At the r2SCAN+rVV10 level, the reaction O(surface) + F2(g) → 2 F(surface) + 1/2 O2(g) on rearranged form of fluorinated wurtzite ZnO(10-10), with F, after replacing 1.5 O per nm² by 2 F each (1.34 nm² cell) (remark: not checked against measurements; a rebuilt layer, which a real surface needn't reach) shows a mean reaction energy (from zero up to this coverage) of -4.15 eV.

At the HSE06//r2SCAN+rVV10 level, the reaction Cl(g) → Cl(surface) on Cl-covered Si(111) at 10.4 Cl atoms/nm², starting from the clean (2×2) reconstruction with adatoms and rest atoms (surface unit cell of 1.53 nm²) (remark: r2SCAN+rVV10 missed its lab check on metals; a rebuilt layer, which a real surface needn't reach) shows a mean reaction energy (from zero up to this coverage) of -3.62 eV.

According to r2SCAN+rVV10, the reaction O(surface) + F2(g) → 2 F(surface) + 1/2 O2(g) on fluorinated monoclinic ZrO2(001), with 7.5 bridging F per nm², after replacing 2.8 O per nm² by 2 F each (surface unit cell of 1.07 nm²) (remark: not checked against measurements; a rebuilt layer, which a real surface needn't reach) has a mean reaction energy (from zero up to this coverage) of -4.91 eV.

At the HSE06//r2SCAN+rVV10 level, the reaction Cl(g) → Cl(surface) on 3.7 Cl/nm² adsorbed on the initially bare 4H-SiC (11-20) surface (surface unit cell of 1.07 nm²) (remark: r2SCAN+rVV10 missed its lab check on metals) shows a mean reaction energy (from zero up to this coverage) of -3.41 eV.

According to r2SCAN+rVV10, the reaction F(g) → F(surface) on TiSi2(C54)(001), rearranged from the bare surface, at 5.1 adsorbed F per nm² (surface unit cell of 1.57 nm²) (remark: not checked against measurements; a rebuilt layer, which a real surface needn't reach) has a mean reaction energy (from zero up to this coverage) of -5.46 eV.

At the HSE06//r2SCAN+rVV10 level, the reaction O(surface) + F2(g) → 2 F(surface) + 1/2 O2(g) on initially bare anatase TiO2(001), after replacing 5.5 O per nm² by 2 F each (1.28 nm² cell) (remark: not checked against measurements; the starting surface has a lower form) shows a mean reaction energy (from zero up to this coverage) of -5.05 eV.

According to rev-vdW-DF2//r2SCAN+rVV10, the reaction NH3(g) → N(surface) + 3/2 H2(g) on molybdenum (211) surface, bare before adsorption, with 4.1 × 10¹⁴ N atoms/cm² adsorbed (surface unit cell of 0.97 nm²) (remark: r2SCAN+rVV10 missed its lab check; a rebuilt layer, which a real surface needn't reach; r2SCAN+rVV10's magnetism here may be an artefact) has a mean reaction energy (from zero up to this coverage) of -0.74 eV.

At the rev-vdW-DF2//r2SCAN+rVV10 level, the reaction 1/2 O2(g) → O(surface) on initially bare Rh(111), after adsorbing 5.4 O per nm² (0.75 nm² cell) (remark: r2SCAN+rVV10 missed its lab check; r2SCAN+rVV10's magnetism here may be an artefact) shows a mean reaction energy (from zero up to this coverage) of -2.08 eV and a mean reaction energy (from 4.0 per nm² up to this coverage) of -1.75 eV.

According to rev-vdW-DF2//r2SCAN+rVV10, the reaction NH3(g) → N(surface) + 3/2 H2(g) on N/InP(110) with 1.4 N atoms nm⁻² adsorbed on the originally clean surface (surface unit cell of 1.47 nm²) (remark: r2SCAN+rVV10 missed its lab check on metals; a rebuilt layer, which a real surface needn't reach; this coverage is unstable against its neighbours, or a lower structure was missed) has a mean reaction energy (from zero up to this coverage) of 1.53 eV.

According to rev-vdW-DF2//r2SCAN+rVV10, the reaction HF(g) → F(surface) + 1/2 H2(g) on TaN(100) slab (cubic polymorph), initially bare, with F surface coverage of 10.4 atoms per square nanometre (surface unit cell of 0.77 nm²) (remark: not checked against measurements; r2SCAN+rVV10's magnetism here may be an artefact; the starting surface has a lower form) has a mean reaction energy (from zero up to this coverage) of -1.70 eV.

At the RPBE//r2SCAN+rVV10 level, the reaction OH(surface) + 1/2 Br2(g) → Br(surface) + 1/2 O2(g) + 1/2 H2(g) on tetragonal SrTiO3(001) in a reconstructed, hydroxylated SrO-terminated form with OH shared between two Sr and lattice OH, after Br substitution of 5.0 OH nm⁻² (surface unit cell of 1.21 nm²) (remark: not checked against measurements; a rebuilt layer, which a real surface needn't reach) shows a mean reaction energy (from zero up to this coverage) of 1.04 eV.

At the r2SCAN+rVV10 level, the reaction HCl(g) → Cl(surface) + 1/2 H2(g) on Cl/GaAs(110) with 3.0 Cl atoms nm⁻² adsorbed on the originally clean surface (surface unit cell of 1.35 nm²) (remark: this method missed its lab check on metals; a rebuilt layer, which a real surface needn't reach) shows a mean reaction energy (from zero up to this coverage) of -1.08 eV.

At the r2SCAN+rVV10 level, the reaction H(surface) + 1/2 Br2(g) → Br(surface) + 1/2 H2(g) on diamond(100)-(2×1), with one H on each dimer atom, after replacing 15.8 H per nm² by Br (1.01 nm² cell) (remark: this method missed its lab check on metals; a rebuilt layer, which a real surface needn't reach) shows a mean reaction energy (from zero up to this coverage) of 1.59 eV.

At the RPBE//r2SCAN+rVV10 level, the reaction 1/2 H2(g) → H(surface) on cobalt (0001) surface, bare before adsorption, with 1.6 × 10¹⁴ H atoms/cm² adsorbed (surface unit cell of 0.63 nm²) (remark: r2SCAN+rVV10 missed its lab check; its electronic state is in doubt) shows a mean reaction energy (from zero up to this coverage) of -0.39 eV.

According to RPBE//r2SCAN+rVV10, the reaction H2O(g) → O(surface) + H2(g) on Cl-capped Ge(111) (Cl:Ge = 1:1 in the top layer) carrying 2.4 adsorbed O per nm² (surface unit cell of 1.25 nm²) (remark: r2SCAN+rVV10 missed its lab check on metals; a rebuilt layer, which a real surface needn't reach) has a mean reaction energy (from zero up to this coverage) of 1.05 eV.

According to rev-vdW-DF2//r2SCAN+rVV10, the reaction H2S(g) → S(surface) + H2(g) on silver (111) surface, bare before adsorption, with 10.4 × 10¹⁴ S atoms/cm² adsorbed (surface unit cell of 0.86 nm²) (remark: r2SCAN+rVV10 missed its lab check; a rebuilt layer, which a real surface needn't reach) has a mean reaction energy (from zero up to this coverage) of -0.30 eV.

At the RPBE//r2SCAN+rVV10 level, the reaction NH2(surface) + 1/2 Cl2(g) → Cl(surface) + 1/2 N2(g) + H2(g) on (10-10) surface of GaN, capped with one NH2 per top-layer Ga and one H per top-layer N, in which 2.0 NH2 per nm² have been replaced by Cl (surface unit cell of 0.99 nm²) (remark: not checked against measurements) shows a mean reaction energy (from zero up to this coverage) of -1.19 eV.

At the r2SCAN+rVV10 level, the reaction I(g) → I(surface) on I/TiN(100) with 2.8 I atoms nm⁻² adsorbed on the originally clean surface (surface unit cell of 0.71 nm²) (remark: not checked against measurements) shows a mean reaction energy (from zero up to this coverage) of -3.00 eV.

At the HSE06//r2SCAN+rVV10 level, the reaction NH2(surface) + HF(g) → F(surface) + NH3(g) on β-Si3N4(10-10) with 4.5 NH2 per nm² and 4.5 NH per nm², after exchanging 0.8 NH2 per nm² for F (surface unit cell of 1.32 nm²) (remark: not checked against measurements) shows a mean reaction energy (from zero up to this coverage) of -1.15 eV.

At the rev-vdW-DF2//r2SCAN+rVV10 level, the reaction N(surface) + 3 HF(g) → 3 F(surface) + NH3(g) on AlN(0001) with a 3:4 F:top-layer Al ratio, after substitution of 4.0 N nm⁻² by 3 F apiece (surface unit cell of 1.00 nm²) (remark: not checked against measurements; a rebuilt layer, which a real surface needn't reach; the polar slab has an unscreened field) shows a mean reaction energy (from zero up to this coverage) of -4.07 eV and a mean reaction energy (from 3.0 per nm² up to this coverage) of -3.61 eV.

At the RPBE//r2SCAN+rVV10 level, the reaction 1/2 S2(g) → S(surface) on initially bare Ir(100), after adsorbing 6.8 S per nm² (1.18 nm² cell) (remark: r2SCAN+rVV10 missed its lab check) shows a mean reaction energy (from zero up to this coverage) of -2.78 eV and a mean reaction energy (from 3.4 per nm² up to this coverage) of -2.53 eV.

At the RPBE//r2SCAN+rVV10 level, the reaction O(surface) + 2 HCl(g) → 2 Cl(surface) + H2O(g) on initially bare α-Al2O3(0001), after replacing 5.1 O per nm² by 2 Cl each (1.37 nm² cell) (remark: not checked against measurements; a rebuilt layer, which a real surface needn't reach) shows a mean reaction energy (from 2.9 per nm² up to this coverage) of 0.55 eV.

At the RPBE//r2SCAN+rVV10 level, the reaction H2O(g) → O(surface) + H2(g) on initially bare Nb(110), after adsorbing 6.5 O per nm² (0.92 nm² cell) (remark: r2SCAN+rVV10 missed its lab check) shows a mean reaction energy (from zero up to this coverage) of -2.05 eV.

At the rev-vdW-DF2//r2SCAN+rVV10 level, the reaction H(g) → H(surface) on initially bare Si0.5Ge0.5(100), with buckled dimers (p(2×2)), after adsorbing 13.1 H per nm² (1.23 nm² cell) (remark: r2SCAN+rVV10 missed its lab check on metals; a rebuilt layer, which a real surface needn't reach; one random arrangement of the alloy) shows a mean reaction energy (from zero up to this coverage) of -2.76 eV.